DFT results

Crystal & Symmetry & Theory & Remark & Formation energy per atom [eV per atom] \\
\hline
Nb$_2$AuB$_2$ & #65 & MS0 & doubtful: it includes the strain energy of another functional's geometry & -0.57 \\